According to rigid-ion Morse (force field), the (10-11) surface of alpha-quartz GeO2 in P3121 (3.4 Å film) has a surface energy of 1.72 J/m².
At the TM level, TaRu3 in P63/mmc shows a density of states within about 0.4 eV of the Fermi level of 1.163 states/eV per atom.